HSE06 on r²SCAN geometries predicts that an O atom (bonded to 3 In; 3.56 Å from the defect) at an O vacancy (charge +2; the missing O was bonded to 1 In, 1 Ga and 2 Zn; nearest metals Ga at 2.5 Å, In at 2.6 Å, Zn at 2.6 Å, Zn at 3.4 Å and Ga at 3.5 Å) in amorphous 1:2:1 indium-gallium-zinc oxide (remark: such values missed their lab check; a learned potential made the glass) has a ¹⁷O quadrupole coupling C_Q (eQV_zz/h) of 3.94 MHz.